First-principles data

NbMoC2 in Pmm2 / PBEsol+SOC / electronic DOS in a window of about ±0.2 eV centered on the Fermi energy: 0.639 states/eV per atom / ⟨vF⟩: 3.533 10⁵ m/s